According to r2SCAN+rVV10, a short-circuited WSi₂(110)/wurtzite Al₀.₈₆Sc₀.₁₄N(0001)/WSi₂(110) capacitor (8 cation planes thick, ordered alloy with zigzag chains of the rarer cation, tetragonal WSi2 strained to fit the film, abrupt single-domain model, planes counted from the interface that the polarization points away from) (remark: not checked against measurements; the electrode is strained by up to 7.7%; an electrode reconstructed) has an out-of-plane component of the cation–anion relative polar displacement for cation layer 7 of 0.57 angstrom and an out-of-plane component of the cation–anion relative polar displacement for cation layer 8 of 0.60 angstrom.